DFT results

Re2SSeTe2 (space group P-1), sheet, 2 layers
functional: HSE06+D3(BJ)
ionization potential: 5.37 eV

AmCl3 (0001) (space group P63/m, No. 176), 4.1 Å thick layer
functional: PBEsol+U
largest spin moment on one atom: 6.130 μB

Na2HgBr4 (space group Cmmm, No. 65), neutral antisite Hg on the Na sublattice, 28-atom host supercell
functional: evGW0@r²SCAN
remark: doubtful
calculated widest gap near the Fermi level: 1.603 eV

pyrite-type SiN2, As atom occupying a Si lattice site, on 1 of 8 sublattice sites
functional: HSE06
substitution energy: 6.38 eV

Ca5Ge3H (space group I4/mcm, No. 140), neutral H interstitial, 36-atom host supercell
functional: LDA
density of states within about 0.4 eV of the Fermi level: 0.449 states/eV per atom

Mg6Pt5Ag (space group P2/m, No. 10)
functional: HSE06
calculated band gap: 0.00 eV

SrNi2Si2 (space group I4/mmm)
functional: PBEsol
formation energy: -0.61 eV/atom

LiFeO3 (space group R-3), neutral H interstitial, 40-atom cell
functional: LAK
net spin moment of the cell: 1 μB
largest spin moment on one atom: 2.674 μB